{"formula": "Al3As3N8", "sg": "#6", "case": "neutral N vacancy defect (VN) (site 4 of 8), 28-atom cell, from the pure elements", "xc": "PBE", "E_form [eV]": -0.15}
{"formula": "PbSnS2", "sg": "#123", "case": "Ga at the Pb position (GaPb), 1 in 8", "xc": "PBEsol", "calculated energy gap between occupied and unoccupied states [eV]": 0.000}
{"formula": "HfZrCO", "sg": "R3m", "case": "neutral C vacancy, 28-atom cell, from the pure elements", "xc": "LDA", "remark": "doubtful: it includes the strain energy of another functional's geometry", "E_form [eV]": 3.07}
{"formula": "tungsten diphosphide (WP2)", "sg": "#36", "case": "(010)-oriented surface, 22.3 Å film", "xc": "PBE", "density of states N(E) averaged over approximately EF ± 0.2 eV [states/eV per atom]": 0.283}
{"formula": "cadmium(II) chloride (CdCl2)", "sg": "#166", "case": "freestanding sheet, 2 layers", "xc": "vdW-DF-cx", "valence band maximum below the vacuum level [eV]": 7.92}
{"formula": "NbHfTiC3", "sg": "#156", "xc": "SCAN", "remark": "doubtful: it includes the strain energy of another functional's geometry", "formation energy per atom [eV/atom]": -0.94}
{"formula": "Ti2ZrGeO8", "sg": "#6", "case": "neutral O vacancy defect (VO) (site 7 of 8), 24-atom cell", "xc": "r2SCAN", "average displacement of first-nearest-neighbor atoms away from the defect site [Å]": -0.111, "maximum atomic displacement in the host lattice [Å]": 0.320}
{"formula": "Y4HfZr3O14", "sg": "R-3m", "xc": "PW91", "conduction-band effective mass [m_e]": 0.72}
{"formula": "Ca2Sn", "sg": "Pnma", "case": "(001) surface, 19.2 Å film", "xc": "r2SCAN", "E_vac − EF [eV]": 3.28}
{"formula": "caesium hexafluorosilicate (Cs2SiF6)", "sg": "#225", "case": "(110)-oriented surface, 12.5 Å film", "xc": "r2SCAN+rVV10", "E_vac − E_CBM [eV]": 0.77}
{"formula": "Co3Fe", "sg": "#221", "case": "(111)-oriented surface, 8.0 Å film", "xc": "vdW-DF-cx", "net magnetic moment μ [Bohr magnetons per atom]": 1.89}
{"formula": "GaInNAs", "sg": "#156", "case": "(11-20)-oriented surface, 7.5 Å film", "xc": "PET-MAD-S 1.6 (machine-learned potential)", "surface energy [J m⁻²]": 0.56}
{"formula": "Sc2InN3", "sg": "P21/m", "case": "(100) surface, 11.1 Å film", "xc": "PBE", "E_vac − EF [eV]": 4.93}
{"formula": "MoBaS4", "sg": "#88", "case": "(001)-oriented surface, 16.2 Å film", "xc": "r2SCAN", "calculated minimum direct band gap [eV]": 1.414}
{"formula": "SnHfSe2Te2", "sg": "#6", "case": "freestanding sheet, 1 layer", "xc": "optB88-vdW", "remark": "doubtful: it includes the strain energy of another functional's geometry", "formation energy per atom [eV/atom]": -0.55}
{"formula": "ZrHfS4", "sg": "#10", "case": "freestanding sheet, 3 layers", "xc": "vdW-DF-cx", "E_vac − E_CBM [eV]": 5.36}
{"formula": "AlCuSSe", "sg": "#8", "case": "neutral antisite S on the Se sublattice (SSe), under -2.25% of biaxial strain in the (11-20) plane (on the ordered crystal's own axes), 36-atom cell", "xc": "PBEsol", "calculated energy gap between occupied and unoccupied states [eV]": 0.024}
{"formula": "BiMg2Sb3O12", "sg": "#35", "xc": "r2SCAN+D3(BJ)", "direction-averaged hole mass mh (harmonic mean) [m_e]": 1.558, "mixing energy relative to MgBi2O6 and MgSb2O6 in the P42/mnm structure [meV/atom]": 4.009}
{"formula": "GaAl2GdO6", "sg": "#8", "xc": "MACE-MPA-0 (machine-learned potential)", "Debye temperature from elastic constants [K]": 465.9}
{"formula": "CoMnVTi", "sg": "#99", "case": "(110)-oriented surface, 8.2 Å film", "xc": "MACE-MPA-0 (machine-learned potential)", "surface energy [J m⁻²]": 2.28}
{"formula": "Al3As2Sb", "sg": "#44", "case": "(100)-oriented surface, 4.1 Å film", "xc": "MACE-MPA-0 (machine-learned potential)", "surface energy [J m⁻²]": 0.53}
{"formula": "BiSbS3", "sg": "#62", "case": "freestanding sheet, 1 layer", "xc": "HSE06@PBE", "calculated minimum direct band gap [eV]": 2.272}
{"formula": "Sb2STe2", "sg": "R3m", "case": "Bi substituting for Te (6-fold site), 1 in 14", "xc": "PBE+D3(BJ)", "unit-cell edge length a [Å]": 4.146, "cell parameter along the c axis [Å]": 28.84, "mean distance between the dopant and its 6 nearest neighbours [Å]": 3.129, "change in average atomic volume [%]": -0.437}
{"formula": "Fe4Se3S", "case": "freestanding sheet", "xc": "WC", "remark": "doubtful", "E_vac − EF [eV]": 4.38}